Calculated properties

Crystal & Symmetry & Case & Theory & Remark & Result \\
\hline
an isolated pair of neutral C and Sn atoms & - & lowest electronic state found, classical scattering by the repulsive part of the potential, C striking Sn at rest, by laboratory energy & scalar-relativistic r2SCAN & not checked against measurements & −(1/N)(dE/dx)_n at E = 110 eV 49.9 eV Å²; −(1/N)(dE/dx)_n at E = 330 eV 86.1 eV Å²; −(1/N)(dE/dx)_n at E = 1101 eV 139 eV Å²; −(1/N)(dE/dx)_n at E = 3304 eV 182 eV Å² \\
gaseous SiH2(NH2) & - & name: amidodihydridosilicon & ωB97M-V//ωB97X-D3(BJ) & - & Si 3p component of the MO hosting the attached electron after geometry relaxation of the anion 69 %; Si 3s component of the MO hosting the attached electron after geometry relaxation of the anion 19 %; H 1s component of the MO hosting the attached electron after geometry relaxation of the anion 8 %; rms radius of the added electron's orbital at the anion equilibrium geometry 1.8 angstrom \\
an extra Sn atom in amorphous SiO2 & - & charge 0, mean over cells' lowest sites & DFT (r2SCAN) & a learned potential made the glass & Sn Bader charge 1.04 e; total spin moment of the cell 0 μB \\
isolated neutral Ni–W atom pair & - & lowest-lying state found, measured from the free-atom dissociation limit & scalar-relativistic ωB97M-V & not checked against measurements & interatomic potential energy U(r) at r = 0.8 Å 398.3 eV; interatomic potential energy U(r) at r = 0.9 Å 229.8 eV \\
iridium (Ir) & Fm$\bar{3}$m & substitutional Al & optB86b-vdW on r2SCAN geometries & not checked against measurements & solution energy of Al relative to bulk Al -1.55 eV \\
a-InGaZnO (In:Ga:Zn = 1:1:2) & - & O atom (neighbours Ga at 1.79 Å (which has 3 O), Zn at 1.96 Å (4 O), Zn at 2.00 Å (4 O); 2.65 Å from the defect) at an O vacancy (charge +1; the missing O was bonded to 2 Ga and 1 Zn; nearest metals Ga at 1.6 Å, Ga at 2.0 Å, Zn at 2.3 Å, Zn at 3.5 Å and Ga at 3.6 Å) & LAK on r2SCAN geometries & a learned potential made the glass; this form is never the stable one in HSE06 & l = 0 component of the spin population in the atom's PAW augmentation sphere 0.004 electrons; on-site p spin magnetisation within the PAW radius 0.070 electrons \\
oxygen interstitial defect in amorphous In-Ga-Zn oxide of metal composition In:Ga:Zn = 2:1:3 & - & at a site where it rests at charge 0 as a peroxide ion, with O bonded to Zn at 2.14 Å, In at 2.27 Å, In at 2.34 Å, and O bonded to Zn at 2.06 Å, Zn at 2.07 Å, Ga at 2.23 Å & DFT (r2SCAN) & a learned potential made the glass; not checked against measurements, and a related check on crystals missed; a single hole may be bound too weakly; one site in one model; includes a lasting rearrangement of the glass & effective Hubbard correlation energy U of the defect -0.61 eV \\
Li adatom on a free-standing 1T-HfSe$_{2}$ monolayer containing a single top-layer Se vacancy & - & - & RPBE on r2SCAN+rVV10 geometries & not checked against measurements; may not be converged; a trap on the path costs more to leave & through-layer migration barrier for an atom landing on the upper face, relative to its landing site 1.23 eV; energy barrier for penetration through the sheet from below, measured from the landing site 1.65 eV \\
β-Si3N4 & P63/m & P on N's site, 6h N site, charge +1, 1 unpaired electron, no free-carrier scattering, 1e20 defects/cm³, averaged over directions & PBEsol (partly with r2SCAN force constants) + T-matrix and Boltzmann transport & the same calculation in r2SCAN missed its lab check on dopants that give free carriers; the defect's scattering is probably a little low; leaves out scattering by the defect's spin or reorientation; this method makes the pure crystal's conductivity far too high; rough, as an atom is too loosely held to be harmonic & lattice thermal conductivity at 300 K with a boundary scattering length of 20 nm 16.7 W/(m K); lattice thermal conductivity at 300 K with a boundary scattering length of 100 nm 30.1 W/(m K); lattice thermal conductivity at 300 K with a boundary scattering length of 1000 nm 44.7 W/(m K) \\
a-InGaO (In:Ga = 1:2) & - & O atom (bonded to 2 In and 1 Ga; 2.50 Å from the defect) at an O vacancy holding one H (charge -1; as H on metal; the missing O was bonded to 2 In and 1 Ga; nearest metals Ga at 1.5 Å, In at 2.0 Å, In at 2.4 Å, Ga at 3.0 Å and Ga at 3.4 Å) & HSE06 on r2SCAN geometries & such values missed their lab check; a learned potential made the glass; metals trap two of the electrons, and in HSE06 such forms are almost never as stable as charge +1 & nuclear quadrupole coupling constant C_Q of ¹⁷O 6.48 MHz \\
Al(CH$_{3}$)$_{2}$ adsorbed on (110)-oriented, Al/Ni-terminated NiAl after prior adsorption of 8.5 CO per nm² & - & cell cross-section 0.94 nm^2 & rev-vdW-DF2 & this method missed its lab check on clean surfaces & ΔE$_{f}$ (vs. Al(s), CH$_{4}$(g), H$_{2}$(g)) 0.50 eV \\
splitting of molecularly adsorbed N$_{2}$ into 2 N adatoms on Co/Si-terminated CoSi$_{2}$(110) & - & - & optB88-vdW//rev-vdW-DF2 & the same calculation in rev-vdW-DF2 missed its lab check; a much lower path may exist & E$_{a}$ from the adsorbed reactant 1.82 eV; apparent activation barrier, referenced to the gas-phase reactant 1.14 eV \\
IGZO (InGaZnO$_{4}$) & P2/m & complex formed by a Li-on-Zn substitution and a vacant O site, Ga and Zn ordered in rows, charge 0, spin 1/2, on the O site with 3 In and 1 Zn at a mean 2.12 Å, about Cs symmetry, nucleus: In with 5 O at 2.13 to 2.19 Å, with the most spin & hybrid DFT (HSE06) & this charge is never the stable one; the isotropic part lacks core polarization & indium-115 isotropic HFC constant 1338 MHz; axial component of the ¹¹⁵In hyperfine tensor, (A∥ − a$_{iso}$)/2 36.1 MHz \\
gas-phase reaction AlCl2(OH) → AlCl2 + OH & - & - & ωB97M(2)//PBE0-D3(BJ) & not checked against measurements & bond dissociation enthalpy at 298 K 529.1 kJ mol⁻¹ \\
Al$_{2}$O$_{3}$ on (0001)-oriented Al$_{0.25}$Ga$_{0.75}$N & - & O atom (bonded to 3 Al at 1.79 to 2.02 Å; 2.0 Å from the defect's centre; 4.1 Å into the amorphous Al2O3 from the interface at the Ga face (0001) of Al0.25Ga0.75N) at an O vacancy (charge 0; 4.8 Å into the amorphous Al2O3 from the interface at the Ga face (0001) of Al0.25Ga0.75N) in a stack & r2SCAN ΔSCF on HSE06 geometries & atoms' shifts narrowly missed their lab check; one small model of the interface; the glass has partly ordered; atoms move off their sites & oxygen 1s binding energy minus its average over the interior of the amorphous Al$_{2}$O$_{3}$ lacking the defect -0.69 eV \\
NH$_{3}$ on fluorinated cubic bixbyite Y$_{2}$O$_{3}$(111) with F_br at 3.1 nm⁻² & - & coverage 0.52 × 10¹⁴ cm⁻², molecular state & ωB97M-V//r2SCAN+rVV10 & not checked against measurements & electronic adsorption energy ΔE$_{ads}$, exothermic negative -1.03 eV \\
clean (110)-oriented RuAl surface & - & surface Ru atom (bonded to 6 Al and 4 Ru, and to Cl of the adsorbate; level with the adsorbate-free surface's top heavy atom; one of 3 alike) beside reacted WOCl4 (split into Cl3OW (on Al and Ru) and Cl (on Al and Ru)), at a coverage of 1.00/nm² & r2SCAN ΔSCF on r2SCAN+rVV10 geometries & its lab check passed, but had no case like this; other products may be lower & Ru 3d5/2 binding energy shift relative to the substrate peak -0.06 eV; initial-state Ru 3d5/2 chemical shift referenced to the substrate signal 0.04 eV; relaxation contribution to the Ru 3d5/2 chemical shift with respect to the substrate peak -0.10 eV \\
the gas-phase ligand exchange Ir(acac)(CO)2 + SiH2I2 → IrI(CO)2 + SiH2IOC(CH3)(CHC(CH3)(O)) & - & acac: acetylacetonate & PBE0-D3(BJ)//ωB97X-D3(BJ) & not checked against measurements & relative enthalpy ΔH of the singlet TS in step 2 of 2 at 298 K (separated reactants as zero) 59.9 kJ mol⁻¹ \\
monoclinic hafnium oxide & P2$_{1}$/c & C in an interstitial position, total magnetization (μB): 1 for q = -3, 0 for q = -4, metastable minimum for q = -3 & DFT (r2SCAN) & one charge is never the lowest (negative U); the same atoms are lower as another defect; such values missed their lab check & structural relaxation energy of the q = -3 state from the atomic positions of the q = -4 state 1.14 eV; S$_{HR}$ in charge state -3, from the geometry of charge state -4 43; effective phonon energy ħΩ in charge state -3, along the -3/-4 configuration coordinate 22 meV; structural relaxation energy of the q = -4 state from the atomic positions of the q = -3 state 1.27 eV; S$_{HR}$ in charge state -4, from the geometry of charge state -3 45; effective phonon energy ħΩ in charge state -4, along the -3/-4 configuration coordinate 24 meV \\
the gas-phase dissociation Te(NH2)(NEtMe)⁺ → Te(NH2) + NEtMe⁺ (rearranged) & - & - & ωB97M-V//ωB97X-D3(BJ) & not checked against measurements; the ion is at best metastable & D(0 K) -0.16 eV \\
free-standing β-Ga$_{2}$O$_{3}$ (001) slab (C2/m phase) with 6 cation layers & - & indexed on a 12.2 × 3.0 × 5.8 Å cell, 2×1 cell, with 1 × (O added as a peroxide) on each face per 37 Å² cell & one-shot HSE06 on r2SCAN+rVV10 orbitals and geometries & not checked against measurements; the k-mesh can miss a band edge & ionisation energy (mean of both faces) 8.05 eV; mean of the top- and bottom-surface EAs 4.64 eV; calculated E$_{g}$ (counting any surface states) 3.41 eV \\
Ti(CH$_{3}$)$_{2}$/TiSi(210) adsorption system (Si-terminated surface, crystal axes chosen so that b < c < a) & - & - & rev-vdW-DF2 & - & shortest adsorbate-to-substrate Ti–Si bond distance 2.38 angstrom; shortest bond between an Ti atom of the adsorbate and an Ti atom of the surface 2.81 angstrom; shortest adsorbate-to-substrate C–Ti bond distance 2.40 angstrom; largest Ti-C bond length inside the adsorbate 2.16 angstrom; largest C-H bond length inside the adsorbate 1.12 angstrom \\
copper (Cu) & Fm$\bar{3}$m & V substituting for Cu at an extrinsic stacking fault (ESF) on (111) & DFT (r2SCAN) & - & Bader charge of V at the site nearest the fault plane 1.02 e; d$_{NN}$(V), site closest to fault plane 2.556 angstrom; Bader charge of V far from the fault 1.02 e; shortest interatomic distance to V at a site far from the fault 2.556 angstrom; relaxation volume at a bulk-like site far from the fault plane 3.9 Å³ \\
NH$_{3}$ adsorbed on a freestanding MoS$_{2}$ monolayer with one S vacancy per 16 top-layer S sites & - & coverage 0.72 × 10¹⁴ cm⁻², molecular state & r2SCAN+rVV10 & - & shortest N(adsorbate)-Mo(surface) bond length 2.38 angstrom; smallest H-acceptor separation among adsorbate-donated N-H···S hydrogen bonds 2.45 angstrom; largest change in N–H bond distance upon adsorption 0.007 angstrom \\